Calculated properties

formula & system & theory & remark & result \\
\hline
bare p(2×2)-reconstructed Ge(100) surface (buckled dimers) & etch step COF2(g) → COF (on 1 Ge) + F (on 1 Ge) (COF2 breaking its C-F bond), simulation box with 1.28 nm² in-plane area & HSE06-D3(BJ)//r2SCAN+rVV10 & not checked against measurements; the path starts from an adduct; the saddle covers only a later part of the step; the saddle covers only part of the step & E_a,rev 1.87 eV \\
α-cristobalite SiO₂(101) with 4.9 NH₂ per 100 Å² & etch step (*O)SiF3 + HF(g) + H2O(g) → *OH + H2O(g) + SiF4(g) (HF breaking the last Si-O back bond, with H2O as the proton's relay; once the site has reacted with 2 HF), simulation box with 1.63 nm² in-plane area & HSE06-D3(BJ)//r2SCAN+rVV10 with a CCSD(T) cluster correction & r2SCAN+rVV10 missed its lab check on barriers; a higher saddle may lie on the way; a lower path may exist; the saddle covers only a later part of the step; the saddle covers only part of the step; the surface is metastable, as it has a lower form & E_a,rev (from adsorbed products) 0.54 eV \\
SiO₂/Si(110) & Si dangling bond (backed by three Si, a centre of the Pb family) near the interface, 0.9 Å into the Si from interface 1, total charge 0, reaction: Si• + H2S → Si-SH + H & HSE06 & one path at one site in one model; the bonds that change differ from those named; the released atom ends up bonded, not free; the products have a lower arrangement; not checked against measurements & E_a,rev 0.55 eV \\
Si₀.₅Ge₀.₅(100)-(2×1) surface, each dimer atom capped by one F & etch step F(g) → F (on its neighbour Si), with the surface's Si-Si parted (the first reaction of F• near the Ge-Si back bond of (*Ge)(*Si)(*SiF)GeF), near the site: one Si atom starts bonded to Si at 2.34, Si at 2.37, Si at 2.37, Ge at 2.40 Å, 1.22 nm² cell & r2SCAN+rVV10 & this method missed its lab check on barriers; a barrierless path may exist; a lower path may exist; another bond may react more easily; one random arrangement of the alloy; semilocal DFT tends to lower or remove radicals' barriers; the etchant has already bound at the start; the saddle covers only part of the step; the saddle may be that of another motion & reverse reaction barrier 0.71 eV \\